Computed values

MACE-MPA-0 (machine-learned potential) run on Al4AgPt2Ru (space group Pmmm) finished: G_VRH = 44.95 GPa, isotropic Young's modulus in the Voigt–Reuss–Hill (VRH) scheme = 124.0 GPa, Poisson's ratio (Hill) = 0.379, vL (polycrystal) = 4.784 km/s, transverse wave speed cT in a polycrystalline solid = 2.113 km/s, elastic Debye temperature θD = 290.7 K
GGA-PBEsol run on Hg3MgSSe3 (space group P3m1) finished: G_VRH = 13.94 GPa, isotropic Young's modulus in the Voigt–Reuss–Hill (VRH) scheme = 38.37 GPa, stiffness matrix element C11 = 72.12 GPa, stiffness matrix element C12 = 45.77 GPa, stiffness matrix element C13 = 36.89 GPa, stiffness matrix element C33 = 81.00 GPa
PET-OMAD-S (machine-learned potential) run on Ag3TlGa2Te6 (space group I-4) finished: G_VRH = 15.43 GPa, isotropic Young's modulus in the Voigt–Reuss–Hill (VRH) scheme = 41.52 GPa, stiffness matrix element C11 = 58.22 GPa, stiffness matrix element C12 = 38.10 GPa, stiffness matrix element C13 = 38.64 GPa, stiffness matrix element C33 = 55.10 GPa
PET-OMat-S (machine-learned potential) run on Fe2YSrO5 (space group P4/mmm) finished: G_VRH = 56.02 GPa, isotropic Young's modulus in the Voigt–Reuss–Hill (VRH) scheme = 145.3 GPa, stiffness matrix element C11 = 222.0 GPa, stiffness matrix element C12 = 147.4 GPa, stiffness matrix element C13 = 62.56 GPa, stiffness matrix element C33 = 145.7 GPa
PET-OMAD-S (machine-learned potential) run on Hf6Sc2AsP3 (space group Amm2) finished: G_VRH = 62.08 GPa, isotropic Young's modulus in the Voigt–Reuss–Hill (VRH) scheme = 160.2 GPa, Poisson's ratio (Hill) = 0.291, vL (polycrystal) = 4.537 km/s, transverse wave speed cT in a polycrystalline solid = 2.465 km/s, elastic Debye temperature θD = 312.4 K
DFT-LDA run on cubic barium tin oxide (space group Pm-3m), pressure: 2 GPa finished: G_VRH = 110.8 GPa, isotropic Young's modulus in the Voigt–Reuss–Hill (VRH) scheme = 273.2 GPa, stiffness matrix element C11 = 328.2 GPa, stiffness matrix element C12 = 91.07 GPa, stiffness matrix element C44 = 106.0 GPa [measured: BaSnO3 (cubic, Pm-3m) at ambient pressure: shear modulus = 99.9 GPa (ceramic, 298 K, about 95% dense), Young's modulus = 244 GPa (ceramic)]
SevenNet-l3i5 (machine-learned potential) run on Sr2AsI (space group R-3m) finished: G_VRH = 13.11 GPa, isotropic Young's modulus in the Voigt–Reuss–Hill (VRH) scheme = 34.19 GPa, stiffness matrix element C11 = 50.90 GPa, stiffness matrix element C12 = 19.07 GPa, stiffness matrix element C13 = 20.72 GPa, stiffness matrix element C33 = 40.03 GPa
PET-OMat-S (machine-learned potential) run on Pr5P4S (space group Immm) finished: G_VRH = 47.21 GPa, isotropic Young's modulus in the Voigt–Reuss–Hill (VRH) scheme = 117.7 GPa, Poisson's ratio (Hill) = 0.247, vL (polycrystal) = 5.051 km/s, transverse wave speed cT in a polycrystalline solid = 2.929 km/s, elastic Debye temperature θD = 326.8 K
PET-OMat-S (machine-learned potential) run on Ta5V3 (space group P4/mmm) finished: G_VRH = 27.10 GPa, isotropic Young's modulus in the Voigt–Reuss–Hill (VRH) scheme = 77.34 GPa, stiffness matrix element C11 = 225.5 GPa, stiffness matrix element C12 = 150.1 GPa, stiffness matrix element C13 = 150.1 GPa, stiffness matrix element C33 = 229.5 GPa
PET-OMAD-S (machine-learned potential) run on RhZrHf4 (space group P4/mmm) finished: G_VRH = 35.75 GPa, isotropic Young's modulus in the Voigt–Reuss–Hill (VRH) scheme = 96.14 GPa, stiffness matrix element C11 = 157.6 GPa, stiffness matrix element C12 = 85.88 GPa, stiffness matrix element C13 = 87.31 GPa, stiffness matrix element C33 = 110.2 GPa
PET-OMat-S (machine-learned potential) run on HfW3C2N2 (space group C2/m) finished: G_VRH = 178.6 GPa, isotropic Young's modulus in the Voigt–Reuss–Hill (VRH) scheme = 449.2 GPa, Poisson's ratio (Hill) = 0.258, vL (polycrystal) = 6.084 km/s, transverse wave speed cT in a polycrystalline solid = 3.477 km/s, elastic Debye temperature θD = 517.4 K
PET-OMat-S+D3(BJ) (machine-learned potential) run on In2PAs (space group R-3m) finished: G_VRH = 26.14 GPa, isotropic Young's modulus in the Voigt–Reuss–Hill (VRH) scheme = 67.38 GPa, stiffness matrix element C11 = 88.99 GPa, stiffness matrix element C12 = 35.37 GPa, stiffness matrix element C13 = 28.62 GPa, stiffness matrix element C33 = 117.1 GPa
vdW-DF3-opt2 run on CaBa2SeO6 (space group Fm-3m) finished: G_VRH = 74.13 GPa, isotropic Young's modulus in the Voigt–Reuss–Hill (VRH) scheme = 184.2 GPa, stiffness matrix element C11 = 224.0 GPa, stiffness matrix element C12 = 66.64 GPa, stiffness matrix element C44 = 71.25 GPa
r²SCAN run on Al2Ba2O5 (space group P4/mmm) finished: G_VRH = 79.74 GPa, isotropic Young's modulus in the Voigt–Reuss–Hill (VRH) scheme = 201.3 GPa, stiffness matrix element C11 = 209.1 GPa, stiffness matrix element C12 = 154.0 GPa, stiffness matrix element C13 = 70.67 GPa
MACE-MPA-0 (machine-learned potential) run on FeIr4Zn2Sn (space group P4/mmm) (remark: doubtful: it relaxed to a cell whose proportions differ from the given one's by over 8%) finished: G_VRH = 51.74 GPa, isotropic Young's modulus in the Voigt–Reuss–Hill (VRH) scheme = 143.8 GPa, stiffness matrix element C11 = 321.9 GPa, stiffness matrix element C12 = 129.7 GPa, stiffness matrix element C13 = 212.5 GPa, stiffness matrix element C33 = 214.4 GPa
WC run on LiSrP (space group P63/mmc), at the lattice parameters of SrLiAs finished: G_VRH = 33.30 GPa, isotropic Young's modulus in the Voigt–Reuss–Hill (VRH) scheme = 76.31 GPa, stiffness matrix element C11 = 86.35 GPa, stiffness matrix element C12 = 15.02 GPa, stiffness matrix element C13 = 15.60 GPa